Simulation summary

HSE06 hybrid DFT run on monoclinic HfO2 (space group P21/c), Si on Hf's site, charge +1, spin 1/2, about C1 symmetry, nucleus: Hf with 7 O at 2.02 to 2.39 Å, 2.07 Å from the atom with the most spin (remark: the isotropic part lacks core polarization) finished: isotropic component of the ¹⁷⁷Hf hyperfine tensor = -23.0 MHz, ¹⁷⁷Hf dipolar HFC A_dip (A∥ = A_iso + 2A_dip) = -0.98 MHz
DD-PBE0 on HSE06 geometries run on HfSiO4 (space group I41/amd), N on O's site, charge +2, spin 1/2, about C1 symmetry, nucleus: Hf with 7 O at 2.01 to 2.46 Å and 1 N at 2.19 Å, 2.19 Å from the atom with the most spin (remark: a lower, rearranged state exists; the isotropic part lacks core polarization) finished: isotropic component of the ¹⁷⁷Hf hyperfine tensor = -12.8 MHz, ¹⁷⁷Hf dipolar HFC A_dip (A∥ = A_iso + 2A_dip) = -0.63 MHz
r2SCAN on HSE06 geometries run on HZO (space group Pc), F on the O site, polar orthorhombic phase, Hf and Zr in alternate (001) planes, charge 0, spin 1/2, on the O site with 1 Hf and 2 Zr at a mean 2.11 Å, about C1 symmetry, nucleus: Hf with 7 O at 2.06 to 2.23 Å, 3.38 Å from the atom with the most spin (remark: hardly checked against measurements for such a metal; the isotropic part lacks core polarization) finished: isotropic component of the ¹⁷⁷Hf hyperfine tensor = 23.9 MHz, ¹⁷⁷Hf dipolar HFC A_dip (A∥ = A_iso + 2A_dip) = -0.82 MHz